Simulation summary

When Sm3Zn11 (space group Immm, #71) is calculated with GGA-PBE, the density ρ is 7.49 g/cc, the formation energy ΔE_cp relative to the most competing phases is -6 meV/atom and the DOS at E_F is 0.50 per eV per atom.

We ran r²SCAN on BeSiV (space group P63/mmc, #194) and found that its B_0 is 167 GPa.

When Cu13Se16Ti5 (space group I-4, #82) is calculated with r2SCAN+rVV10 (remark: the magnetic order is undecided), the highest magnetic moment on any atom is 0.78 μ_B, the magnetization is 0.02 T and the energy by which FM order is favored over the best competing order is 0.0 meV per magnetic atom.

We ran HSE on As2Au3Cs3 (space group Cmcm, #63) and found that its calculated band gap is 1.8 eV.

When B2Cl9Li3 (space group P-1, #2) is calculated with r²SCAN, the V/N is 23 A^3/atom.

When CdGeS4Sr (space group Ama2, #40) is calculated with r²SCAN, the V/N is 25 A^3/atom.

We ran r²SCAN on chalcopyrite-type silver iron sulfide and found that its density ρ is 4.55 g/cc, its formation energy ΔE_cp relative to the most competing phases is -33 meV/atom and its cohesive energy is 3.80 eV/atom. Measurements on it find a density of 4.53 g/cm³ (chalcopyrite).

We ran r2SCAN+rVV10 on cesium monoantimonide (space group P212121, #19) and found that its magnetic moment is 0.0 μ_B/atom.